At the harmonic transition-state theory on optB88-vdW//rev-vdW-DF2 level, the reaction MoO(NH)Cl2* → Mo(NH)Cl2* + O* on Mo/N-terminated β-Mo2N(001) (remark: the same calculation in rev-vdW-DF2 missed its lab check on barriers; the program warned about an electronic state) shows a log10(k_f/s⁻¹) at 200 °C of -4.2, a log10(k_f/s⁻¹) at 300 °C of -1.1, a log10(k_f/s⁻¹) at 400 °C of 1.2 and a log10(k_rev/s⁻¹) at 300 °C, per site at unit coverages of 6.3.
According to rev-vdW-DF2, Cu(acac) adsorbed on Al-terminated θ-CuAl2(001) (acac: acetylacetonate) (remark: the surface itself rearranges) has a nearest surface Al distance from adsorbate Cu of 2.39 Å, a nearest surface Al distance from adsorbate O of 1.84 Å, a nearest surface Al distance from adsorbate C of 2.08 Å, a maximum C-C bond length within the adsorbate of 1.52 Å, a Cu-O bond length of the adsorbed species of 2.06 Å and a longest C–O bond in the adsorbed species of 1.52 Å.
At the r2SCAN+rVV10 level, a freestanding (100)-oriented tetragonal HfO2 (P42/nmc) thin film with a thickness of 7 cation layers (indices based on a 3.6 × 3.6 × 5.2 Å unit cell, bare surfaces) (remark: the same calculation in HSE06 missed its lab check; the k-mesh can miss a band edge) shows an ionisation potential from the bulk valence band maximum averaged over the two faces of 6.19 eV.
According to LC-ωPBE-D3(BJ)/SMD//B3LYP-D4, the cleavage of the Si–H bond in the SiGe cluster model SiH2(GeH3)-H by aqueous F⁻ (3 extra explicit H2O, [etchant] = 1 M, associative pathway) (remark: this method missed its lab check; the change with temperature is unreliable) has a lg(k/s⁻¹) per bond from Eyring theory at 80 °C and c(etchant) = 1 mol/L of -6.4.